Simulation summary

## AuBaGaZn2 [I4mm]
DFT-r2SCAN results
Ba 5p PDOS per atom integrated over occupied states: 6.0
mean energy of the filled barium 5p states measured from the Fermi level: -13.59 eV
Au 5d PDOS per atom integrated over occupied states: 9.8
mean energy of the filled gold 5d states measured from the Fermi level: -4.74 eV
Zn 3d PDOS per atom integrated over occupied states: 10
mean energy of the filled zinc 3d states measured from the Fermi level: -7.41 eV

## Pd2PtV2 [Cmmm]
DFT-r2SCAN results
V 3d PDOS per atom integrated over occupied states: 3.8
mean energy of the filled vanadium 3d states measured from the Fermi level: -1.85 eV
Pd 4d PDOS per atom integrated over occupied states: 9.3
mean energy of the filled palladium 4d states measured from the Fermi level: -3.25 eV
Pt 5d PDOS per atom integrated over occupied states: 8.8
mean energy of the filled platinum 5d states measured from the Fermi level: -4.37 eV

## bismuth phosphide (BiP) [C2/m]
r²SCAN+rVV10 results
Bi 6s PDOS per atom integrated over occupied states: 1.9
mean energy of the filled bismuth 6s states measured from the Fermi level: -10.81 eV
Bi 6p PDOS per atom integrated over occupied states: 3.0
mean energy of the filled bismuth 6p states measured from the Fermi level: -2.76 eV
P 3p PDOS per atom integrated over occupied states: 3.4
mean energy of the filled phosphorus 3p states measured from the Fermi level: -3.98 eV

## C3Ga3Mn4Ti2 [C2/c]
DFT-r2SCAN results
Ti 3d PDOS per atom integrated over occupied states: 2.9
mean energy of the filled titanium 3d states measured from the Fermi level: -2.62 eV
Mn 3d PDOS per atom integrated over occupied states: 5.6
mean energy of the filled manganese 3d states measured from the Fermi level: -2.90 eV
Ga 4s PDOS per atom integrated over occupied states: 1.2
mean energy of the filled gallium 4s states measured from the Fermi level: -6.77 eV

## ScSnTaO6 [P42nm]
DFT-r2SCAN results
Ta 5d PDOS per atom integrated over occupied states: 2.3
normalized first moment of the occupied Ta 5d projected density of states about the VBM: -3.89 eV
O 2p PDOS per atom integrated over occupied states: 5.0
normalized first moment of the occupied O 2p projected density of states about the VBM: -2.49 eV

## AgAu4Pd3 [I4/mmm]
DFT-r2SCAN results
Pd 4d PDOS per atom integrated over occupied states: 9.5
mean energy of the filled palladium 4d states measured from the Fermi level: -2.02 eV
Ag 4d PDOS per atom integrated over occupied states: 9.9
mean energy of the filled silver 4d states measured from the Fermi level: -4.24 eV
Au 5d PDOS per atom integrated over occupied states: 9.7
mean energy of the filled gold 5d states measured from the Fermi level: -4.03 eV

## zirconium digermanide (ZrGe2) [Cmcm]
DFT-r2SCAN results
Zr 4d PDOS per atom integrated over occupied states: 3.2
mean energy of the filled zirconium 4d states measured from the Fermi level: -2.89 eV
Ge 4s PDOS per atom integrated over occupied states: 1.4
mean energy of the filled germanium 4s states measured from the Fermi level: -9.13 eV
Ge 4p PDOS per atom integrated over occupied states: 2.7
mean energy of the filled germanium 4p states measured from the Fermi level: -3.81 eV

## kesterite-type copper zinc germanium sulfide
DFT-r2SCAN results
Ge 4p PDOS per atom integrated over occupied states: 2.2
S 3p PDOS per atom integrated over occupied states: 4.8
normalized first moment of the occupied S 3p projected density of states about the VBM: -4.24 eV

## Al2La3O7 [I4/mmm]
DFT-r2SCAN results
O 2p PDOS per atom integrated over occupied states: 5.0
mean energy of the filled oxygen 2p states measured from the Fermi level: -6.40 eV

## AgAu3La4 [Pm]
DFT-r2SCAN results
Au 5d PDOS per atom integrated over occupied states: 9.5
mean energy of the filled gold 5d states measured from the Fermi level: -5.02 eV

## La2Sc3Si4 [P21/c]
DFT-r2SCAN results
La 5d PDOS per atom integrated over occupied states: 2.3
mean energy of the filled lanthanum 5d states measured from the Fermi level: -2.32 eV
La 4f PDOS per atom integrated over occupied states: 0.2
mean energy of the filled lanthanum 4f states measured from the Fermi level: -1.67 eV
Sc 3d PDOS per atom integrated over occupied states: 1.8
mean energy of the filled scandium 3d states measured from the Fermi level: -1.68 eV

## cesium neodymium tetraphosphate (CsNdP4O12) [P21/c]
DFT-r2SCAN results
O 2p PDOS per atom integrated over occupied states: 5.0
normalized first moment of the occupied O 2p projected density of states about the VBM: -2.58 eV

## C14H16N14Zn [C2/m]
r²SCAN+rVV10 results
Zn 3d PDOS per atom integrated over occupied states: 10
normalized first moment of the occupied Zn 3d projected density of states about the VBM: -4.55 eV
C 2p PDOS per atom integrated over occupied states: 2.7
normalized first moment of the occupied C 2p projected density of states about the VBM: -5.67 eV
N 2p PDOS per atom integrated over occupied states: 3.3
normalized first moment of the occupied N 2p projected density of states about the VBM: -4.72 eV

## UV3O10 [P-1]
r²SCAN+U results
U 6d PDOS per atom integrated over occupied states: 1.6
normalized first moment of the occupied U 6d projected density of states about the VBM: -4.42 eV
U 5f PDOS per atom integrated over occupied states: 2.6
normalized first moment of the occupied U 5f projected density of states about the VBM: -2.87 eV
V 3d PDOS per atom integrated over occupied states: 2.8
normalized first moment of the occupied V 3d projected density of states about the VBM: -4.59 eV

## Ba6BiSb2Br3 [C2/m]
r²SCAN+rVV10 results
Sb 5s PDOS per atom integrated over occupied states: 1.8
normalized first moment of the occupied Sb 5s projected density of states about the VBM: -7.45 eV
Sb 5p PDOS per atom integrated over occupied states: 5.0
normalized first moment of the occupied Sb 5p projected density of states about the VBM: -0.62 eV
Br 4p PDOS per atom integrated over occupied states: 5.8
normalized first moment of the occupied Br 4p projected density of states about the VBM: -4.47 eV

## Ag5Ga4Sr2 [Fmmm]
DFT-r2SCAN results
Ag 4d PDOS per atom integrated over occupied states: 9.8
mean energy of the filled silver 4d states measured from the Fermi level: -5.23 eV
Ga 4s PDOS per atom integrated over occupied states: 1.4
mean energy of the filled gallium 4s states measured from the Fermi level: -6.37 eV
Ga 4p PDOS per atom integrated over occupied states: 2.6
mean energy of the filled gallium 4p states measured from the Fermi level: -2.62 eV

## AmB2HfO6 [R-3c]
DFT-r2SCAN results
Am 6d PDOS per atom integrated over occupied states: 0.8
normalized first moment of the occupied Am 6d projected density of states about the VBM: -6.99 eV
Am 5f PDOS per atom integrated over occupied states: 6.9
normalized first moment of the occupied Am 5f projected density of states about the VBM: -0.10 eV
Hf 5d PDOS per atom integrated over occupied states: 1.7
normalized first moment of the occupied Hf 5d projected density of states about the VBM: -7.90 eV

## C14H11DyN2O11 [P-1]
r²SCAN+rVV10 results
C 2p PDOS per atom integrated over occupied states: 2.5
normalized first moment of the occupied C 2p projected density of states about the VBM: -5.04 eV
O 2p PDOS per atom integrated over occupied states: 4.8
normalized first moment of the occupied O 2p projected density of states about the VBM: -3.06 eV

## C8H12B2N4O5 [P21212]
r²SCAN+rVV10 results
C 2p PDOS per atom integrated over occupied states: 2.7
normalized first moment of the occupied C 2p projected density of states about the VBM: -4.71 eV
H 1s PDOS per atom integrated over occupied states: 0.6
normalized first moment of the occupied H 1s projected density of states about the VBM: -5.89 eV
B 2p PDOS per atom integrated over occupied states: 1.3
normalized first moment of the occupied B 2p projected density of states about the VBM: -4.38 eV

## BaCu2F8 [I-4]
DFT-r2SCAN results
Ba 5p PDOS per atom integrated over occupied states: 6.0
normalized first moment of the occupied Ba 5p projected density of states about the VBM: -8.63 eV
Cu 3d PDOS per atom integrated over occupied states: 8.8
normalized first moment of the occupied Cu 3d projected density of states about the VBM: -2.11 eV
F 2p PDOS per atom integrated over occupied states: 5.6
normalized first moment of the occupied F 2p projected density of states about the VBM: -2.01 eV

## La3Ni7Pd2 [R-3m]
DFT-r2SCAN results
La 5d PDOS per atom integrated over occupied states: 2.5
mean energy of the filled lanthanum 5d states measured from the Fermi level: -2.79 eV
La 4f PDOS per atom integrated over occupied states: 0.3
mean energy of the filled lanthanum 4f states measured from the Fermi level: -1.88 eV
Ni 3d PDOS per atom integrated over occupied states: 8.9
mean energy of the filled nickel 3d states measured from the Fermi level: -1.67 eV

## ruthenium monoboride (RuB) [I41md]
DFT-r2SCAN results
Ru 4d PDOS per atom integrated over occupied states: 7.1
mean energy of the filled ruthenium 4d states measured from the Fermi level: -3.48 eV
B 2p PDOS per atom integrated over occupied states: 2.2
mean energy of the filled boron 2p states measured from the Fermi level: -4.18 eV

## CGaLaY2 [P4/mmm]
DFT-r2SCAN results
Ga 4p PDOS per atom integrated over occupied states: 2.6
mean energy of the filled gallium 4p states measured from the Fermi level: -0.95 eV
C 2p PDOS per atom integrated over occupied states: 3.3
mean energy of the filled carbon 2p states measured from the Fermi level: -1.93 eV

## F6HfSn [C2/m]
DFT-r2SCAN results
F 2p PDOS per atom integrated over occupied states: 5.6
normalized first moment of the occupied F 2p projected density of states about the VBM: -3.91 eV